| compound | space group | system | theory | remark | result |
|---|---|---|---|---|---|
| amorphous indium gallium oxide with an atomic In:Ga ratio of 2:1 | - | O atom (bonded to 3 In and 1 Ga; 3.24 Å from the defect) at interstitial H (charge +1; as a hydroxyl; nearest metals In at 2.3 Å, In at 2.5 Å, In at 2.8 Å, In at 2.8 Å and In at 2.8 Å) | r2SCAN | not checked against measurements; a learned potential made the glass; without the cell's charged background, about 0.2 eV higher per unit of positive charge; with the core hole its sign may differ | O 1s XPS binding energy shift (initial-state approximation) referenced to the mean of all O sites in the defect-free film -0.20 eV; ΔEB(O 1s, initial state) with respect to the same site in the defect-free cell -0.06 eV |
| amorphous Ga-Zn oxide (Ga:Zn = 5:1) | - | O atom (bonded to 3 Ga; 2.79 Å from the defect) (the higher in shift of 2 such) at an O vacancy holding one H (charge +1; as H on metal; the missing O was bonded to 3 Ga; nearest metals Ga at 1.7 Å, Ga at 2.3 Å, Ga at 2.5 Å, Ga at 2.9 Å and Ga at 3.3 Å) | r2SCAN | not checked against measurements; a learned potential made the glass; without the cell's charged background, about 0.2 eV higher per unit of positive charge; with the core hole its sign may differ | O 1s XPS binding energy shift (initial-state approximation) referenced to the mean of all O sites in the defect-free film 0.01 eV; ΔEB(O 1s, initial state) with respect to the same site in the defect-free cell 0.17 eV |
| a C dangling bond (backed by three Si) with added S near the interface of SiO2 on the polar faces of 4H-SiC | - | 1.0 Å into the 4H-SiC from interface 2, the C face, (000-1), of 4H-SiC against SiO2 | HISS | one site in one model; the site was built around H, so may be tight; a lower structure may be missing; not checked against measurements | S binding energy at fixed charge state q = +1 (free-atom reference, positive = bound) 2.49 eV; S binding energy at fixed charge state q = 0 (free-atom reference, positive = bound) 1.59 eV; S binding energy at fixed charge state q = -1 (free-atom reference, positive = bound) 1.77 eV; Eb(S) (free-atom reference, EF = EV of 4H-SiC, positive if bound) 2.33 eV; S removal energy referenced to the free atom at EF = (Ec + Ev)/2 of 4H-SiC (positive if bound) 1.59 eV; BE w.r.t. free S atom (positive = bound, EF at 4H-SiC CB edge) 1.77 eV |
| gas-phase reaction of tetracarbonyl(cyclopentadienyl)tantalum with PH3 to form Ta(PH2)(CO)4 and cyclopentadiene | - | - | ωB97M-V//ωB97X-D3(BJ) | this method missed its lab check on transition metals' reaction enthalpies | 298 K reaction enthalpy 229.5 kJ/mol; Gibbs free energy of reaction at 100 °C and 1 bar 218.4 kJ/mol; Gibbs free energy of reaction at 200 °C and 1 bar 215.0 kJ/mol; Gibbs free energy of reaction at 300 °C and 1 bar 211.6 kJ/mol; Gibbs free energy of reaction at 400 °C and 1 bar 208.2 kJ/mol |
| 3C-carborundum | - | carbon-site bromine, charge state +1, free-carrier scattering neglected | PBEsol (partly with r²SCAN force constants) + T-matrix and Boltzmann transport | the same calculation in r2SCAN missed its lab check on dopants that give free carriers; the defect's scattering is probably a little low; may not be converged in the phonon mesh; from a small supercell, whose images affect the defect strongly | defect concentration for a 10% reduction in lattice thermal conductivity at 300 K 1.6e+18 cm^-3; defect concentration for a 50% reduction in lattice thermal conductivity at 300 K 4.5e+19 cm^-3 |
| monoclinic hafnium(IV) oxide | - | hafnium-site lanthanum adjacent to hafnium-site scandium, charge -1, spin 1/2, about C1 symmetry, nucleus: Hf with 7 O at 2.02 to 2.30 Å, 3.82 Å from the atom with the most spin | HSE06 | this charge is never the stable one | Voronoi atomic spin population ρ 0.003 electrons; integrated p spin density inside the atomic PAW sphere 0.001 electrons; d contribution to the site's PAW-sphere spin magnetisation 0.002 electrons |
| amorphous In-Ga-Zn oxide (In:Ga:Zn = 1:4:1) | - | O atom (neighbours Ga at 1.88 Å (which has 3 O), Zn at 1.92 Å (4 O), In at 2.09 Å (5 O); 2.92 Å from the defect) at an O vacancy (charge 0; the missing O was bonded to 3 Ga and 1 Zn; nearest metals Ga at 1.4 Å, Ga at 1.8 Å, Ga at 2.4 Å, Zn at 2.5 Å and Ga at 3.7 Å) | r²SCAN ΔSCF | not checked against measurements; a learned potential made the glass | O 1s XPS binding energy shift vs. the mean over O atoms in the defect-free film -0.50 eV |
| bare rutile SnO2(110) | - | ordered monolayer of the thiol C6H5F9S (R-SH → RS* + H*, R = 1H,1H,2H,2H-perfluorohexyl, H* on a surface anion), 3.11 molecules per nm², 2 per cell | optB88-vdW on rev-vdW-DF2 geometries | this kind of calculation missed its lab check; sensitive to the slab's thickness; such changes were mostly too negative | change in work function after coating, taken as the vacuum-level step with band bending neglected 0.06 eV |
| amorphous LaAlO3 | - | one H2 molecule, at one cell's lowest site, centred 2.38 Å from the nearest atom of the undisturbed glass, closest contact H to O 2.18 Å | r²SCAN+rVV10 | not checked against measurements; a learned potential made the glass; a lower site may be missing | incorporation energy relative to the isolated gas species (negative if bound) 0.06 eV; vibrational zero-point contribution to the solution energy E_sol 0.17 eV |
| antipolar o-Hf0.75Zr0.25O2 (Pbca) with 12.5% Ga cation substitution compensated by 3.12% vacancies on the O sublattice | - | 0 GPa, Hf21Zr7Ga4O62 quasirandom supercell, single configuration | r²SCAN+rVV10 | - | volume per cation 32.59 Å3 |
| InGaZnO4 (R3m) with B on 25% of the Zn sites (3.1×10²¹ cm⁻³) | - | crystal with Ga and Zn in separate layers, periodic array of neutral dopants, at the undoped r2SCAN lattice, site symmetry m, no spin-orbit coupling | LAK on r²SCAN geometries | the same calculation in HSE06 missed its lab check; the host is distorted throughout the cell; another form is close in energy, and other methods may prefer it | Burstein–Moss shift of the undoped host at the same electron concentration in the rigid-band approximation 1.960 eV; m*e,opt of the undoped host in the RBA at matched carrier density 0.646 mₑ; unscreened plasmon energy of the undoped host at matched electron density in the rigid-band approximation (RBA) 2.56 eV |
| single Hf adatom at a close-packed step on vicinal Ta(110) | - | - | PBEsol | the same calculation in r2SCAN+rVV10 missed its lab check on metal adatoms | E_ads at the step foot (vs. free atom, negative = bound) -7.384 eV |
| amorphous In-Ga-Zn oxide (In:Ga:Zn = 2:1:2) | - | O atom (bonded to 2 In and 1 Zn; 2.94 Å from the defect) at an O vacancy (charge +2; the missing O was bonded to 2 In and 1 Zn; nearest metals In at 2.2 Å, In at 2.3 Å, Zn at 2.5 Å, Zn at 2.9 Å and Ga at 3.5 Å) | LAK on r²SCAN geometries | such values missed their lab check; a learned potential made the glass | electric quadrupole coupling constant C_Q of the O-17 nucleus 5.01 MHz |
| amorphous indium zinc oxide with an atomic In:Zn ratio of 1:3 | - | Zn atom (bonded to 4 O; 3.49 Å from the defect) at an O vacancy with one H 3.5 Å away (charge -1; as H on metal; the missing O was bonded to 1 In and 3 Zn; the metals nearest to the vacant site are Zn at 1.5 Å, Zn at 2.0 Å, Zn at 2.1 Å, In at 2.1 Å and In at 3.5 Å) | LAK on r²SCAN geometries | such values missed their lab check; a learned potential made the glass; it may ionize in a larger cell; metals trap two of the electrons, and in HSE06 such forms are almost never as stable as charge +1 | electric quadrupole interaction constant C_Q(⁶⁷Zn) 20.7 MHz |
| AlH2(acac) adsorbed on Al/Cu-terminated θ-CuAl2(101) | - | acac: acetylacetonate | rev-vdW-DF2 | - | ΔE_ZPE upon adsorption -0.01 eV; q_Bader(ads) -1.43 e; adsorption-induced work function shift Δφ for a surface area of 1.41 nm² per adsorbate -0.38 eV; highest harmonic wavenumber of the adsorbate 3065 cm^-1 |
| breaking of the Ge–O bond of cluster Ge(GeH3)2(OH)–OGeH3 (model of the native oxide on germanium) by HF in water | - | 3 extra explicit H2O, [etchant] = 1 M, associative pathway | ωB97M-V/SMD//B3LYP-D4 | this method missed its lab check | ΔGRC relative to isolated reactants (T = 25 °C) 14.4 kJ/mol; G_rel of the Ge–F bond-forming, H-transfer transition state TS1 (25 °C, zero at separated reactants) 50.2 kJ/mol; ΔG of the adduct intermediate with respect to the separate reactants at 25 °C 13.6 kJ/mol; Gibbs energy of the Ge–O cleavage transition state (TS2) at 25 °C measured from the reactants at infinite separation 15.0 kJ/mol; G(product complex) − G(separated reactants) at 25 °C 6.6 kJ/mol |
| N interstitial at the coincidence-site-lattice interface between IrAl(110) and O-terminated α-SiO2(0001) (quartz) | - | most energetically favourable site, 1 impurity atom per 1.27 nm², cell matching 10:6, misorientation 0°, strain on SiO2 1.4%/-0.6% | r2SCAN | an idealized interface, with no sites tried inside the SiO2; the partner has distorted; the host has moments that may be an artifact | r_min(N–Al) measured from the solute 1.89 Å; r_min(N–Ir) measured from the solute 2.03 Å; q_Bader of the N solute -1.61 e; nitrogen solute atomic volume from Voronoi analysis 13.3 Å3 |
| SiH2I2* → SiHI2* + H* over Si-terminated TaSi2(10-12) in the presence of 3.9 N(CH3)2 per nm² | - | 1.53 nm² of surface per periodic cell | RPBE//rev-vdW-DF2 | not checked against measurements; an adsorbed state may be short-lived; it may split as it lands; the surface itself rearranges; the layer rearranges into a higher form than its reference, and a lower one may exist | reaction energy at infinite separation of the adsorbed species 1.22 eV |
| bare Al(111) | - | ordered monolayer of the phosphonic acid C8H19O3P (R-PO(OH)2 → RPO3H* + ½ H2, R = octyl), 4.84 molecules per nm², 1 per cell | optB88-vdW on rev-vdW-DF2 geometries | this kind of calculation missed its lab check; such changes were mostly too negative; noisy by about 0.05 eV; a thicker slab binds a little more weakly | Φ_coated − Φ_uncoated -2.04 eV |
| bare Ir(111) | - | band of the symmetric Si-C stretch of CH3 bonded to Si (one mode per cell) at the reacting site before the step SiMe3* → SiMe2* + Me* (earlier: SiMe3(NMe2) dissociates at its bond to NMe2), 1.0 nm² cell | r²SCAN+rVV10 | such values missed their lab check in r2SCAN+rVV10 | harmonic frequency 617 cm^-1; harmonic band position after H → D exchange 554 cm^-1 |
| gas-phase ligand exchange Ti(CH3)2Cp2 + AlH3 → TiH(CH3)2Cp + AlH2Cp | - | - | ωB97X-D3(BJ) | - | r(Ti–H) for the bond formed in the first product 1.71 Å; Ti–H Mayer bond order in the first product (new bond) 0.95; Ti Hirshfeld charge (first product) 0.41 e; r(Al–C) for the bond formed in the second product 2.23 Å; Mayer bond order of the new Al-C bond in the second product 1.88; Hirshfeld charge of the aluminum atom in the second product 0.40 e |
| Ga-doped cubic ZnS (F-43m) with 6.25% of the Zn sites substituted (1.6×10²¹ cm⁻³) | - | ordered doping, neutral -43m-symmetry centers, lattice parameters constrained to those of the undoped r2SCAN crystal | r2SCAN | not checked against measurements | average first-shell distance around gallium 2.457 Å; off-site displacement of the gallium atom 0.00 Å; magnetic moment per impurity atom 0.93 Bohr magnetons; average first-shell distance around the replaced atom in the undoped lattice 2.334 Å |
| PtAl2 (platinum dialuminide) | Fm-3m | fluorite structure, equibiaxial tensile strain in the (111) plane, relaxed along the plane normal | RPBE | not checked against measurements; in r2SCAN an instability sets in before the peak | theoretical strength σth under biaxial loading (first maximum of true stress vs. strain) 20.1 GPa; biaxial engineering strain at peak stress 18 % |
| single nitrogen vacancy near the interface of fully strained Al0.5Ga0.5N on (0001)-oriented GaN | - | 6.0 Å into the Al0.5Ga0.5N from interface 1, the Ga-face (0001) of GaN against Al0.5Ga0.5N, site bonded to 2 Al + 2 Ga | r2SCAN | one site in one model; the same calculation in HSE06 missed its lab check | Et − Ev (+3/+1), GaN 0.14 eV |
| a-In–Ga–Zn–O with cation ratio In:Ga:Zn = 3:1:1 | - | O atom (bonded to 2 In, 1 Ga and 1 Zn; 3.50 Å from the defect) at an O vacancy with one H 2.7 Å away (charge -1; as H on metal; the missing O was bonded to 4 In; the metals nearest to the vacant site are In at 1.9 Å, In at 2.3 Å, In at 2.6 Å, In at 2.7 Å and In at 2.8 Å) | r2SCAN | not checked against measurements; a learned potential made the glass; it may ionize in a larger cell; metals trap two of the electrons, and in HSE06 such forms are almost never as stable as charge +1; without the cell's charged background, about 0.2 eV higher per unit of positive charge; with the core hole its sign may differ | O 1s XPS binding energy shift (initial-state approximation) referenced to the mean of all O sites in the defect-free film -0.21 eV; ΔEB(O 1s, initial state) with respect to the same site in the defect-free cell 0.51 eV |
| O dangling bond backed by a single Si near the interface of amorphous SiO2 deposited on monolayer MoS2 | - | 0.7 Å into the a-SiO2 from interface 2 | r²SCAN+rVV10 | one site in one model; shallow levels aren't counted; includes a wider rearrangement of the stack; the defect moves or rebonds away from this site | stable charge state with the Fermi level at the VBM of monolayer MoS2 1 e; net charge of the most stable defect state when the Fermi level is aligned with the CBM of the MoS2 monolayer -1 e |
| gas-phase dissociative ionization e⁻ + YCp2Br → YCp2 + Br⁺ + 2 e⁻ | - | - | PBE0-D3(BJ)//ωB97X-D3(BJ) | not checked against measurements | Eth (thermochemical, 0 K) 16.62 eV |
| α-cristobalite SiO2(101) with 4.9 single silanols per nm² | - | N atom (in C8H19HfN2; bonded to 2 C and Hf; accepting an H bond from O) of the adsorbed product of the step O-Hf(NEt2)3* → O-Hf(NEt2)(NEtCHMe)* + HNEt2 (earlier: Hf(NEt2)4 binds at O-H and loses NEt2 as HNEt2), coverage 0.61 per nm² | r²SCAN ΔSCF on r²SCAN+rVV10 geometries | not checked against measurements; the product may have lower forms | core-level N 1s binding-energy shift relative to N bonded to 2 C and Hf in gaseous Hf(NEt2)4 0.40 eV; initial-state part of the N 1s shift (relative to N bonded to 2 C and Hf in gaseous Hf(NEt2)4) 0.80 eV |
| unmodified GaN (10-10) surface | - | ordered monolayer of the alcohol C4H10O (R-OH → RO* + H*, R = butyl, H* on a surface anion), packing density 4.06 molecules/nm², 2 per supercell | rev-vdW-DF2 | this kind of calculation missed its lab check; such changes were mostly too negative | change in work function after coating, taken as the vacuum-level step with band bending neglected -0.37 eV |
| zinc-blende GaAs | F-43m | interstitial Ta, charge +2, spin 3/2, about Td symmetry, nucleus: As with 4 Ga at 2.45 to 2.46 Å, 6.34 Å from the atom with the most spin, mean of 24 alike | PBEsol on HSE06 geometries | the isotropic part lacks core polarization; in a test radical the isotropic part was over 25% off the all-electron value | ⁷⁵As isotropic hfcc 2.58 MHz; axial hyperfine interaction parameter b for ⁷⁵As (where A∥ = a + 2b) 0.46 MHz |
| ZrC | Fm-3m | Ge migration by the vacancy mechanism, on C's site, paired with a vacancy of C | PBEsol on r²SCAN geometries | the same calculation in r2SCAN missed its lab check | diffusion activation energy at constant vacancy concentration 2.85 eV |
| Ag diffusion in fcc Rh (bulk) | - | - | RPBE | the same calculation in r2SCAN missed its lab check | activation energy of diffusion, Ea, with any defect formation energy included 3.20 eV |